{"formula": "Ti2Ru3Ge", "sg": "Cmmm", "xc": "DFT (r2SCAN)", "plasma energy [eV]": 1.86, "Fermi-surface rms average of v_F [×10⁵ m/s]": 4.06, "ρλ [×10⁻¹⁶ Ω m²]": 61.5, "lowest free-carrier plasma energy [eV]": 1.35, "highest plasma frequency ω_p in any direction [eV]": 2.29, "product of bulk resistivity and mean free path (ρ_0λ) along the optimal axis [×10⁻¹⁶ Ω m²]": 44.5}
{"formula": "ScIrPtIn", "sg": "I-4m2, #119", "xc": "DFT (r2SCAN)", "plasma energy [eV]": 5.33, "Fermi-surface rms average of v_F [×10⁵ m/s]": 8.80, "ρλ [×10⁻¹⁶ Ω m²]": 15.5, "lowest free-carrier plasma energy [eV]": 2.82, "highest plasma frequency ω_p in any direction [eV]": 8.33, "product of bulk resistivity and mean free path (ρ_0λ) along the optimal axis [×10⁻¹⁶ Ω m²]": 6.50}
{"formula": "Nb4SiC2As", "sg": "P-6m2", "xc": "DFT (r2SCAN)", "plasma energy [eV]": 4.11, "Fermi-surface rms average of v_F [×10⁵ m/s]": 5.57, "ρλ [×10⁻¹⁶ Ω m²]": 17.1, "lowest free-carrier plasma energy [eV]": 3.88, "highest plasma frequency ω_p in any direction [eV]": 4.52, "product of bulk resistivity and mean free path (ρ_0λ) along the optimal axis [×10⁻¹⁶ Ω m²]": 13.8}
{"formula": "Sc2Ir2Zn", "sg": "Immm, #71", "xc": "DFT (r2SCAN)", "plasma energy [eV]": 4.09, "Fermi-surface rms average of v_F [×10⁵ m/s]": 4.69, "ρλ [×10⁻¹⁶ Ω m²]": 14.5, "lowest free-carrier plasma energy [eV]": 3.14, "highest plasma frequency ω_p in any direction [eV]": 5.26, "product of bulk resistivity and mean free path (ρ_0λ) along the optimal axis [×10⁻¹⁶ Ω m²]": 9.09}